Computed values

Ca1 Co3 O12 V4 (space group Im-3) | r2SCAN, with independent particles | extinction coefficient k of the film at 193 nm 1.22 | film n at 193 nm 1.90
HgTeO3 (space group P-1) | DFT (r2SCAN) | calculated density 7.86 g/cc | energy relative to the most stable decomposition products 12 meV/atom | E_coh 3.08 eV atom⁻¹; vs experiment: HgTeO3 (phase not stated): density 7.66 g/cm³
Ge1 Mg2 Rh1 (space group P6_3/mmc) | DFT (r2SCAN) | E_form -0.52 eV atom⁻¹
MnFe2Sn3 (space group Cmmm) | Meep, on r2SCAN | 248 nm extinction ratio as a wire-grid polarizer 33.5 dB | pass-axis transmittance of the wire grid at 248 nm 45 %
Bi4 O4 Se3 (space group Cm) | at 0 K, r2SCAN+rVV10 | maximum clamped Pockels coefficient r^S 17.24 pm/V | highest clamped EO figure of merit n³r 893.6 pm/V | clamped (n³r/ε)_max with ε along the field 18.78 pm/V
O5 Sb1 V1 (space group C2/c) | Meep, on r2SCAN+U with the gap of HSE06 | 365 nm extinction ratio as a wire-grid polarizer 0.0 dB | pass-axis transmittance of the wire grid at 365 nm 96 %
Ba(N3)2 (space group P21/m) | HSE06, on the structure from r2SCAN+rVV10, of the electrons alone, at long wavelengths | refractive index from the HSE06 hybrid functional 1.714 | HSE06 birefringence 0.315
Cs2 Te3 (space group Cmc2_1) | AMSET without the carriers' screening of phonons (r2SCAN's bands fitted to HSE06's, with spin-orbit coupling) | polar optical phonon (POP) fraction of intrinsic electron scattering at 300 K 92 % | thermoelectric power factor (PF) anisotropy ratio, best/worst axis, with electron doping optimised for the best axis (AMSET, T = 300 K) 33.3 | (S²σ)_max along the best-performing axis (n-type, T = 300 K, AMSET) 9.0 μW/(cm K²) | electrical conductivity σ calculated with AMSET for 10¹⁹ cm⁻³ electron doping at 300 K 58 S/cm | μe (n = 10¹⁹ cm⁻³, 300 K, AMSET) 36 cm²/Vs
Sc4TaRu5 (space group R-3m) | DFT (r2SCAN) | E_form -0.64 eV atom⁻¹
Ba1 F4 Fe1 (space group Cmc2_1) | r2SCAN+U | bulk modulus B0 59 GPa
Cu2 Mg1 Se4 Sn1 (space group I-4) | hybrid DFT (HSE06) | theoretical smallest direct gap 0.97 eV | theoretical band gap in the presence of spin-orbit coupling 0.89 eV
Ca3SiO (space group Pnma) | DFT (r2SCAN) | κph,a (300 K, r2SCAN BTE) 3.45 W/(m·K) | lattice thermal cond. κ_latt ∥ b (T = 300 K, r2SCAN, Boltzmann eq.) 3.40 W/(m·K) | c-axis κ_lat at 300 K from first-principles Boltzmann transport (r²SCAN) 3.65 W/(m·K) | MFP below which phonons contribute 50% of κ_lat at 300 K (r²SCAN, BTE) 5.0 nm | isotope-pure κph at T = 300 K, averaged over directions (BTE, r2SCAN) 3.56 W/(m·K) | four-phonon contribution to the total scattering rate of heat-carrying phonons at 300 K (BTE, r2SCAN) 14.9 %
TiNi2Cu (space group Pmmn) | DFT (r2SCAN) | calculated density 8.05 g/cc | energy relative to the most stable decomposition products 23 meV/atom | E_coh 4.80 eV atom⁻¹ | total DOS at the Fermi energy 0.51 per eV per atom
Cr2 Mg1 O4 (311) (space group Fd-3m) | DFT (r2SCAN) | surface energy σ 2.03 J/m²
CaBiTaO5 (space group Pbca) | r2SCANh | theoretical band gap 4.28 eV
Nb4SiC3 MAX phase | r2SCAN+rVV10, with independent particles | extinction coefficient k of the film at 193 nm 2.29 | film n at 193 nm 2.24
Co3 Ho2 Tm2 (space group R-3m) | DFT (r2SCAN) | shear modulus μ 42 GPa | elastic modulus (E) 104 GPa
Bi1 Sc2 Te1 (10-17) (space group R-3m) | DFT (r2SCAN) | surface energy σ 0.56 J/m²
B1 Ni1 Rh1 (space group Pnma) | DFT (r2SCAN) | E_form -0.28 eV atom⁻¹
CuMg2AlSe4 (space group I-42m) | Boltzmann equation in r2SCAN | coherence fraction κC/(κP + κC) at 300 K from r2SCAN BTE calculations 2.42 % | κL anisotropy (max/min) at 300 K from the r²SCAN phonon BTE 1.04 | lowest directional κL at 300 K (r2SCAN) 5.42 W/(m·K) | ⟨Γ/ω⟩ (phonon BTE, r2SCAN, 300 K) 1.82 % | average lattice thermal conductivity at 300 K from the Boltzmann transport equation with r2SCAN 5.49 W/(m·K)
Au1 Bi2 Tb1 (space group P4/nmm) | DFT (r2SCAN) | average volume per atom 26.1 Å^3/atom
Mg1 N3 Zr2 (space group Pnma) | DFT (r2SCAN) | E_form -1.74 eV atom⁻¹
Al1 O6 Sm3 (space group Cmc2_1) | DFT (r2SCAN) | bulk modulus B0 146 GPa
SiTe (space group Cmc21) | derived from AMSET without the carriers' screening of phonons (r2SCAN's bands fitted to HSE06's, with spin-orbit coupling), and from the phonons' Boltzmann equation (r2SCAN+rVV10) | maximum n-type thermoelectric figure of merit at 300 K using the computed κL 0.0423
N3 Rh1 Sr3 (space group P6_3/m) | DFT (r2SCAN) | calculated density 5.01 g/cc | energy relative to the most stable decomposition products 59 meV/atom | E_coh 4.21 eV atom⁻¹ | total DOS at the Fermi energy 0.45 per eV per atom
Mg3Nb6O11 (space group P-3m1) | DFT (r2SCAN) | static relative permittivity 12.9
CdZnTe2 (space group I-42d) | r2SCAN+rVV10 | lowest zone-center optical phonon frequency 40 1/cm | highest optical phonon frequency for q → 0 including the nonanalytic term 197 1/cm | Pekar factor 1/ε∞ − 1/ε_0 0.0347
wolframite-type NiMoO4 | Boltzmann equation in r2SCAN+U (remark: without scattering by spins) | r2SCAN+U anisotropy ratio (max/min) of the lattice thermal conductivity at 300 K 1.91 | lowest directional κL at 300 K (r²SCAN+U) 6.18 W/(m·K) | average lattice thermal conductivity at 300 K from the Boltzmann transport equation with r2SCAN+U 8.48 W/(m·K)
CaGaO(BO3) (space group Ccc2), (010) surface | DFT (r2SCAN) | E_vac − E_VBM 6.42 eV
Sc7Al3 (space group Immm), (100) surface | DFT (PBEsol) | surface energy σ 1.35 J/m²
Ag4 Ga4 Sr3 (107) (space group Immm) | DFT (r2SCAN) | WF 3.37 eV
SrOsSi (space group P4/nmm) | optB86b-vdW | E_form -0.39 eV atom⁻¹